crystal  case  method  remark  result
wz-Al0.75Sc0.25N:Mg,Si with 8.33% Mg and 8.33% Si as percentages of all cation sites  zero pressure, one Al28Sc12Si4Mg4N48 SQS  r2SCAN+rVV10  -  mean Z*_⊥(Mg), perpendicular to c 1.88 e; mean Z*_zz of Mg (z ∥ c) 2.00 e; mean Z*_⊥(N), perpendicular to c -2.69 e; mean Z*_zz of N (z ∥ c) -2.86 e
magnesium-doped tetragonal HfO2 (space group P42/nmc) with Mg on 3.12% of its cation sites and compensating vacancies on 1.56% of its O sites  -1% biaxial strain relative to the polar phase's (001) plane, lowest-energy orientation for this phase, one Hf31MgO63 SQS cell  r2SCAN+rVV10  the tetragonal cell is distorted, and is tetragonal only on average  average Z*_Born(Mg) 2.27 e; average Z*_Born(Hf) 5.18 e; average Z*_Born(O) -2.59 e
monoclinic (P21/c) ZrO2 with Mg on 3.12% of the cation sites and compensating vacancies on 1.56% of the O sites  clamped to the polar phase's (001) plane at 0% biaxial strain, in its own lowest orientation, one quasi-random Zr31MgO63 cell  r2SCAN+rVV10  -  average Z*_Born(Mg) 2.28 e; average Z*_Born(Zr) 5.26 e; average Z*_Born(O) -2.62 e
Mg/Mo co-doped tetragonal ZrO2 (P42/nmc) with 3.12% Mg and 3.12% Mo on the cation sites  zero pressure, one Zr30MgMoO64 SQS  r2SCAN+rVV10  -  average Z*_Born(Mg) 2.34 e; average Z*_Born(Zr) 5.45 e; average Z*_Born(Mo) 5.83 e; average Z*_Born(O) -2.68 e
Hf0.5Zr0.5O2 (polar orthorhombic Pca2₁) doped with Mg on 6.25% of the cation sublattice and charge-balanced by vacancies on 3.12% of O sites  (001)-oriented film at 0% biaxial strain, single Hf15Zr15Mg2O62 special quasirandom structure  r2SCAN+rVV10  -  average Z*_Born(Mg) 2.27 e; average Z*_Born(Hf) 5.17 e; average Z*_Born(Zr) 5.28 e; average Z*_Born(O) -2.60 e
magnesium-doped tetragonal ZrO2 (space group P42/nmc) with Mg on 6.25% of its cation sites and compensating vacancies on 3.12% of its O sites  0% biaxial strain relative to the polar phase's (001) plane, lowest-energy orientation for this phase, one Zr30Mg2O62 SQS cell  r2SCAN+rVV10  the tetragonal cell is distorted, and is tetragonal only on average  average Z*_Born(Mg) 2.25 e; average Z*_Born(Zr) 5.33 e; average Z*_Born(O) -2.65 e
monoclinic P21/c Hf0.5Zr0.5O2 with 3.12% cation-site Mg doping and 1.56% of O sites vacant for charge compensation  0% biaxial strain relative to the polar phase's (001) plane, lowest-energy orientation for this phase, one Zr16Hf15MgO63 SQS cell  r2SCAN+rVV10  -  average Z*_Born(Mg) 2.26 e; average Z*_Born(Hf) 5.14 e; average Z*_Born(Zr) 5.23 e; average Z*_Born(O) -2.59 e
magnesium-doped tetragonal HfO2 (space group P42/nmc) with Mg on 9.38% of its cation sites and compensating vacancies on 4.69% of its O sites  zero pressure, one Hf29Mg3O61 SQS  r2SCAN+rVV10  the tetragonal cell is distorted, and is tetragonal only on average; nearer to cubic than to tetragonal  average Z*_Born(Mg) 2.28 e; average Z*_Born(Hf) 5.17 e; average Z*_Born(O) -2.57 e
HfO2 (polar orthorhombic Pca2₁) doped with Mg on 6.25% of the cation sublattice and charge-balanced by vacancies on 3.12% of O sites  (111)-oriented film at 0% biaxial strain, single Hf30Mg2O62 special quasirandom structure  r2SCAN+rVV10  -  average Z*_Born(Mg) 2.26 e; average Z*_Born(Hf) 5.13 e; average Z*_Born(O) -2.56 e
magnesium-doped tetragonal Hf0.5Zr0.5O2 (space group P42/nmc) with Mg on 9.38% of its cation sites and compensating vacancies on 4.69% of its O sites  zero pressure, one Zr15Hf14Mg3O61 SQS  r2SCAN+rVV10  -  average Z*_Born(Mg) 2.29 e; average Z*_Born(Hf) 5.15 e; average Z*_Born(Zr) 5.27 e; average Z*_Born(O) -2.59 e
magnesium-doped tetragonal ZrO2 (space group P42/nmc) with Mg on 9.38% of its cation sites and compensating vacancies on 4.69% of its O sites  zero pressure, one Zr29Mg3O61 SQS  r2SCAN+rVV10  -  average Z*_Born(Mg) 2.30 e; average Z*_Born(Zr) 5.35 e; average Z*_Born(O) -2.66 e
Mg-doped wurtzite ZnO with Mg on 66.7% of cation sites  zero pressure, one Mg32Zn16O48 SQS  r2SCAN+rVV10  -  mean Z*_⊥(Mg), perpendicular to c 1.85 e; mean Z*_zz of Mg (z ∥ c) 1.93 e; mean Z*_⊥(Zn), perpendicular to c 1.95 e; mean Z*_zz of Zn (z ∥ c) 1.99 e; mean Z*_⊥(O), perpendicular to c -1.88 e; mean Z*_zz of O (z ∥ c) -1.95 e